Q: What does r²SCAN give for V3Th2KO12 in No. 15?
A: The high-frequency dielectric constant is 4.00, the refractive index is 2.00, the n_max − n_min is 0.127, the optical reflectivity at photon energies below Eg is 0.111, the electronic polarisability is 31.4 Å³ per formula unit and the highest infrared-active longitudinal optical mode frequency is 968 1/cm.

Q: What does r2SCAN+U and HSE06 give for V4O3F9 in No. 5 (remark: has imaginary modes)?
A: The high-frequency dielectric constant is 3.82, the refractive index is 1.95, the n_max − n_min is 0.479, the optical reflectivity at photon energies below Eg is 0.104, the electronic polarisability is 23.0 Å³ per formula unit and the highest infrared-active longitudinal optical mode frequency is 881 1/cm.

Q: What does r²SCAN give for zinc sulphide in No. 156?
A: The high-frequency dielectric constant is 5.43, the ionic contribution to the dielectric constant is 3.09, the refractive index is 2.33, the n_max − n_min is 0.002, the optical reflectivity at photon energies below Eg is 0.159 and the electronic polarisability is 5.57 Å³ per formula unit.
In experiments on ZnS (phase not stated), the electronic permittivity is 5.13 and the refractive index is 2.356 (Ag-activated). In experiments on ZnS (wurtzite, P63mc), the size of the birefringence is 0.02.

Task: estimate the HSE result for MnMgLa2O6 in No. 148.
Answer: high-frequency dielectric constant 4.82, refractive index 2.20, n_max − n_min 0.036, optical reflectivity at photon energies below Eg 0.140 and electronic polarisability 15.6 Å³ per formula unit

Task: estimate the r2SCAN and r2SCAN+rVV10 result for ScTaS4 in P2/m (remark: has imaginary modes).
Answer: high-frequency dielectric constant 10.9, refractive index 3.31, n_max − n_min 1.284, optical reflectivity at photon energies below Eg 0.287, electronic polarisability 23.3 Å³ per formula unit and highest infrared-active longitudinal optical mode frequency 376 1/cm

Task: estimate the r2SCAN+U and HSE06 result for MoInMg2O6 in No. 1.
Answer: high-frequency dielectric constant 4.38, ionic contribution to the dielectric constant 12.4, refractive index 2.09, n_max − n_min 0.037, optical reflectivity at photon energies below Eg 0.125 and electronic polarisability 14.1 Å³ per formula unit

Q: What does HSE give for Mg2ZnSeS2 in Cmc21?
A: The high-frequency dielectric constant is 4.35, the refractive index is 2.09, the n_max − n_min is 0.037, the optical reflectivity at photon energies below Eg is 0.124 and the electronic polarisability is 17.2 Å³ per formula unit.

Q: What does r2SCAN and r2SCAN+rVV10 give for germanium ditelluride in No. 122?
A: The high-frequency dielectric constant is 10.9, the ionic contribution to the dielectric constant is 4.04, the refractive index is 3.30, the n_max − n_min is 0.133, the optical reflectivity at photon energies below Eg is 0.286 and the electronic polarisability is 18.6 Å³ per formula unit.

Task: estimate the HSE result for Mg2B24C in No. 118.
Answer: high-frequency dielectric constant 7.47, refractive index 2.73, n_max − n_min 0.037, optical reflectivity at photon energies below Eg 0.215 and electronic polarisability 33.1 Å³ per formula unit

Q: What does r²SCAN give for K3HSe2O8 in C2/c (remark: has imaginary modes)?
A: The high-frequency dielectric constant is 2.43, the refractive index is 1.56, the n_max − n_min is 0.031, the optical reflectivity at photon energies below Eg is 0.048, the electronic polarisability is 16.6 Å³ per formula unit and the highest infrared-active longitudinal optical mode frequency is 1616 1/cm.

Q: What does r2SCAN and r2SCAN+rVV10 give for vanadium(V) oxide in No. 14?
A: The high-frequency dielectric constant is 4.37, the ionic contribution to the dielectric constant is 4.91, the refractive index is 2.09, the n_max − n_min is 0.336, the optical reflectivity at photon energies below Eg is 0.125 and the electronic polarisability is 12.4 Å³ per formula unit.
Measurements on V2O5 (Pmmn) find an electronic permittivity of 4 and a refractive index of 2.42.

Task: estimate the HSE result for 2H-lanthanum dibromide in No. 194.
Answer: high-frequency dielectric constant 5.94, refractive index 2.44, n_max − n_min 0.773, optical reflectivity at photon energies below Eg 0.175 and electronic polarisability 14.9 Å³ per formula unit

Q: What does r2SCAN and r2SCAN+rVV10 give for GeTaF7 in No. 4?
A: The high-frequency dielectric constant is 2.78, the ionic contribution to the dielectric constant is 10.6, the refractive index is 1.67, the n_max − n_min is 0.050, the optical reflectivity at photon energies below Eg is 0.062 and the electronic polarisability is 10.4 Å³ per formula unit.

Task: estimate the HSE result for SnLa2O5 in No. 55.
Answer: high-frequency dielectric constant 4.48, refractive index 2.12, n_max − n_min 0.124, optical reflectivity at photon energies below Eg 0.128 and electronic polarisability 14.0 Å³ per formula unit

Task: estimate the HSE result for Al9CrO18B2 in No. 1.
Answer: high-frequency dielectric constant 2.65, refractive index 1.63, n_max − n_min 0.038, optical reflectivity at photon energies below Eg 0.057 and electronic polarisability 28.1 Å³ per formula unit

Q: What does HSE give for qatranaite (CaZn2(OH)6·2H2O)?
A: The high-frequency dielectric constant is 2.43, the refractive index is 1.56, the n_max − n_min is 0.026, the optical reflectivity at photon energies below Eg is 0.047 and the electronic polarisability is 14.9 Å³ per formula unit.

Q: What does HSE give for BaMgSe2O8 in No. 148?
A: The high-frequency dielectric constant is 2.82, the refractive index is 1.68, the n_max − n_min is 0.044, the optical reflectivity at photon energies below Eg is 0.064 and the electronic polarisability is 14.9 Å³ per formula unit.

Task: estimate the HSE result for InCuSiSe4 in No. 82.
Answer: high-frequency dielectric constant 6.77, refractive index 2.60, n_max − n_min 0.002, optical reflectivity at photon energies below Eg 0.198 and electronic polarisability 27.1 Å³ per formula unit

Task: estimate the r2SCAN and r2SCAN+rVV10 result for B1 lead telluride.
Answer: high-frequency dielectric constant 23.5, ionic contribution to the dielectric constant 252, refractive index 4.84, n_max − n_min 0.000, optical reflectivity at photon energies below Eg 0.433 and electronic polarisability 14.4 Å³ per formula unit
Experiment gives it an electronic permittivity of 32.8 (low temperature) and a refractive index of 5.7 (rock salt, 300 K).

Q: What does r²SCAN give for InLaOSe2 in No. 129 (remark: has imaginary modes)?
A: The high-frequency dielectric constant is 7.60, the refractive index is 2.76, the n_max − n_min is 0.053, the optical reflectivity at photon energies below Eg is 0.219, the electronic polarisability is 18.9 Å³ per formula unit and the highest infrared-active longitudinal optical mode frequency is 520 1/cm.

Q: What does HSE give for Na2MoO6Se in No. 198?
A: The high-frequency dielectric constant is 2.99, the refractive index is 1.73, the n_max − n_min is 0.000, the optical reflectivity at photon energies below Eg is 0.071 and the electronic polarisability is 13.8 Å³ per formula unit.

Task: estimate the HSE result for cobalt(II) sulfate in No. 63.
Answer: high-frequency dielectric constant 2.91, refractive index 1.71, n_max − n_min 0.027, optical reflectivity at photon energies below Eg 0.068 and electronic polarisability 6.23 Å³ per formula unit

Q: What does HSE give for K3PS4 in Pnma?
A: The high-frequency dielectric constant is 3.37, the refractive index is 1.84, the n_max − n_min is 0.021, the optical reflectivity at photon energies below Eg is 0.087 and the electronic polarisability is 22.2 Å³ per formula unit.

Task: estimate the HSE result for TiNa8As4 in No. 227.
Answer: high-frequency dielectric constant 5.73, refractive index 2.39, n_max − n_min 0.000, optical reflectivity at photon energies below Eg 0.169 and electronic polarisability 47.1 Å³ per formula unit